{"formula": "Fe₅Ir", "sg": "Cmmm, #65", "xc": "RPA@PBEsol", "remark": "doubtful: it includes the strain energy of another functional's geometry", "formation energy [eV per atom]": -0.06}
{"formula": "CdScPS", "sg": "R3m, #160", "xc": "DFT-HSE06", "formation energy [eV per atom]": -0.99}
{"formula": "In₄Al₂NAs₅", "sg": "Pm, #6", "xc": "DFT-HSE06", "remark": "doubtful: it includes the strain energy of another functional's geometry", "formation energy [eV per atom]": -0.29}
{"formula": "Pb₅Zn₂Se₂Te₅", "sg": "R3m, #160", "xc": "DFT-r2SCAN", "formation energy [eV per atom]": -0.45}
{"formula": "CrCu₅", "sg": "Cm, #8", "xc": "DFT-HSE06", "formation energy [eV per atom]": 0.06}
{"formula": "Ti₂Ir", "sg": "Fd3̄m, #227", "xc": "DFT-PBEsol", "formation energy [eV per atom]": -0.60}
{"formula": "Fe₄Pt", "sg": "I4/m, #87", "xc": "DFT-PBEsol", "formation energy [eV per atom]": -0.05}
{"formula": "Mg₃HgS₃Se", "sg": "Amm2, #38", "xc": "DFT-r2SCAN", "formation energy [eV per atom]": -1.24}
{"formula": "Mg2GeS4", "sg": "Fd-3m", "xc": "DFT-r2SCAN", "formation energy [eV per atom]": -1.07}
{"formula": "MoRe₂B₄", "sg": "Immm, #71", "xc": "SCAN+rVV10", "remark": "doubtful: it includes the strain energy of another functional's geometry", "formation energy [eV per atom]": -0.13}
{"formula": "KHgN₃O₆", "sg": "R3, #146", "xc": "DFT-PBEsol", "formation energy [eV per atom]": -0.59}
{"formula": "Ba2ZrPdO6", "sg": "Fm-3m", "xc": "OFR2", "formation energy [eV per atom]": -2.54}